compound  symmetry  case  functional  remark  calculated E_gap [eV]  experiment
ordered Hf0.75Zr0.25Se2  No. 12  +2% biaxial strain parallel to (100)  r2SCAN+D3(BJ)  -  0.79  -
AlPSe3  R-3  -  LDA  -  0.00  -
BN  -  two-dimensional structure  WC  -  4.67  -
In2O3  No. 12  -  HSE06@PBE  -  2.43  In2O3 (Ia-3): band gap = 2.8 eV (indirect)
C2SiTi  No. 160  -  GW (G₀W₀@PBEsol)  -  1.75  -
B6N5As  R32  -  PBE0@PBE  -  3.08  -
HfN4Nb2Ta  No. 187  P-6m2-ordered, unlike-pair fraction 40%  PBE+rVV10L  -  0.00  -
Cl4CuGa  No. 65  pressure: 4 GPa  rev-vdW-DF2  doubtful: the gap is so narrow that the bands may be crossed or inverted  0.13  -
ordered PbS0.5Te0.5  No. 12  uniaxial [001] strain of +3%  r²SCAN  -  0.61  -
HfPtSi  No. 216  uniaxial [001] strain of +2%  GW (G₀W₀@PBE)  -  1.54  -
B5P6Sc  No. 38  -  PBE+D3(BJ)  -  0.00  -
ordered Ga0.5Al0.5N  No. 156  uniaxial [1-100] strain of +1%  GGA-PBE  -  2.53  -
O2SnZn  No. 99  -  rev-vdW-DF2  -  1.51  -
CoAuCu  P3m1  at 10 GPa  GGA-PBE  -  0.00  -
Cl2CuF2In  No. 99  -  HSEsol  -  0.00  -
MoSe2Te2W  No. 187  +1% biaxial strain parallel to (0001)  HSE06@PBE  doubtful: the step to a band edge, which was taken from another method's bands, may not hold here  1.14  -
ordered CdS0.5Te0.5  No. 156  (0001) biaxial strain, ε∥ = +4.5%, ε⊥ = 0  WC  doubtful: the gap is so narrow that the bands may be crossed or inverted  0.04  -
L12 Al3Li  -  uniaxial [111] strain of +1.5%  PBE+D3  -  0.00  -
Al2O6ScY  No. 14  -  PBEsol0  -  5.58  -
NbO6Sr2Ti  No. 123  pressure: 8 GPa  r2SCAN+rVV10  -  0.00  -
AsBi4IO4  No. 12  uniaxial [001] strain of +0.75%  r2SCANh  -  0.93  -
Cd4CuRh  No. 97  -  r²SCAN  -  0.00  -
AlLaO3  No. 74  -  r2SCAN+rVV10  -  4.20  AlLaO3 (amorphous): band gap = 5.6 eV
cubic BaTiO3  Pm-3m  -  GW (G₀W₀@PBE)  -  2.92  band gap = 3.41 eV (thermal gap from high-temperature equilibrium conductivity (above 600 C), conductivity minimum vs PO2)
As2Ga3Sb  No. 119  -  PBEsol0  -  1.40  -
CrGeTe3  -  two-dimensional structure, ε_biax = +2% in plane  GGA-PBE  -  0.59  -
ordered In0.75Sc0.25N  No. 7  same cell size and shape as In3AlN4  LDA  -  1.12  -
ordered CdS0.5Se0.5  No. 156  pressure: 2 GPa  r²SCAN  -  1.27  -
ScZrGa2  Pmmm  +2% biaxial strain in the (001) plane  r²SCAN  -  0.00  -
PbSn3O4  -  sheet, +2.4% uniaxial strain along a shortest lattice vector  GGA-PBE  -  2.50  -
HfS2Sb2Sr  No. 99  -  HSEsol  -  0.00  -
B2CoNi  No. 11  uniaxial [001] strain of -2.4%  LDA  -  0.00  -